DFT results

Within DFT (PBEsol), Sc<sub>5</sub>GeSeS<sub>4</sub> [C2/m] (+3.6% biaxial strain in the (010) plane, other dimensions held) is found to have a calculated band gap of 0.00 eV.
Within DFT-LDA, Li2TlGaSe4 [Fmm2] (remark: doubtful: it includes the strain energy of another functional's geometry) is found to have an energy relative to the I-4 order of 7.587 meV/atom.
MgLa2 [I4/mmm] was studied in BEEF-vdW, where its density of states within about 0.2 eV of the Fermi level equals 1.419 states/eV per atom and its mean Fermi velocity equals 2.815 10⁵ m/s.
intermetallic Nb<sub>6</sub>CrOsRu<sub>4</sub> [Immm] was studied in DFT (PBEsol), where its density equals 10.88 g/cm³, its mean distance to the nearest neighbour equals 2.663 Å, its lattice constant a equals 4.385 Å, its lattice constant b equals 6.305 Å, its lattice constant c equals 13.29 Å and its mean distance from the Nb site to its 14 nearest neighbours equals 2.891 Å.
intermetallic Ru<sub>2</sub>Sn<sub>3</sub>Pb [Fmm2] was studied in HSE06 hybrid DFT, where its lowest optical phonon at the zone centre (negative if imaginary) equals 77.05 cm⁻¹.
cerium copper ruthenium silicide (Ce<sub>2</sub>CuRuSi<sub>2</sub>) [P-4m2] was studied in TASK, where its net moment equals 0.47 μB per atom.
Within r2SCAN meta-GGA, MnNi4 [I4/m] (remark: without LO-TO splitting) is found to have a top optical phonon of 267 cm⁻¹.
Rb<sub>3</sub>KIn<sub>4</sub>Bi<sub>4</sub>H<sub>4</sub> [R3m] was studied in PET-OMAD-S (machine-learned potential), where its elastic constant C44 equals 8.53 GPa, its Poisson's ratio (Hill average) equals 0.273, its longitudinal speed of sound in a polycrystal equals 2.485 km/s, its transverse speed of sound in a polycrystal equals 1.388 km/s and its elastic Debye temperature equals 146.6 K.
Zn<sub>2</sub>SO<sub>4</sub> [P2/c] was studied in MACE-MPA-0+D3(BJ) (machine-learned potential), where its lowest optical phonon at the zone centre (negative if imaginary) equals 16.50 cm⁻¹.
Within PBEsol+DMFT, MnNi2Al [Cmmm] (on the lattice of MnPt2Al) is found to have a largest lasting moment of a d shell in the paramagnet of 3.772 μB and a largest instantaneous moment of a d shell of 3.882 μB.
intermetallic ZrV<sub>5</sub>Cr<sub>2</sub> [I4/mmm] was studied in DFT (PBEsol), where its volume equals 13.4 Å³ per atom.
C<sub>7</sub>H<sub>5</sub>NO<sub>5</sub> [P-1] (+1.6% biaxial strain in the (100) plane, other dimensions held) was studied in r2SCAN+rVV10, where its hole mass (harmonic mean over directions) equals 3.065 m_e, its energy relative to the unstrained cell equals 0.667 meV/atom and its mean in-plane stress, positive in tension equals 0.662 GPa.
Within r2SCAN meta-GGA, Cu2ZnGaTe4 [C2] is found to have a density of 5.951 g/cm³ and a mean distance to the nearest neighbour of 2.574 Å.
Within vdW-DF-cx, Ti2CoCuAl4 [R-3m] is found to have a volume of 14.1 Å³ per atom.
Within BLYP, sodium zinc fluoride (Na<sub>2</sub>ZnF<sub>4</sub>) [I4/mmm] is found to have a volume of 14.3 Å³ per atom.
Y<sub>2</sub>C<sub>3</sub>N<sub>6</sub> [R-3c] (+3.6% biaxial strain in the (0001) plane) was studied in DFT (PBEsol), where its volume equals 16.9 Å³ per atom.